DFT results

ordered AlSe₀.₅S₀.₅ [Cm, no. 8] by r2SCAN+D3(BJ) -> electron effective mass m* 0.48 m0
AgCr₂O₈Sc [I4̄m2, no. 119] by PBEsol -> electron effective mass m* 1.29 m0
AlBi₂CrO₆ [R3, no. 146] by TM -> electron effective mass m* 0.44 m0
rubidium dibromoiodide [P6₃/mmc, no. 194] by HISS -> electron effective mass m* 0.74 m0
BeCd₂MgSeTe₃ [Cm, no. 8] by PBEsol -> electron effective mass m* 0.13 m0
Ba₃S₅Si [I4/mcm, no. 140] by mBEEF -> electron effective mass m* 1.56 m0
Cu2Ga2STe3 [C2] by PBEsol -> electron effective mass m* 0.06 m0
AgLaTe₂ [R3̄m, no. 166] by PBEsol -> electron effective mass m* 0.60 m0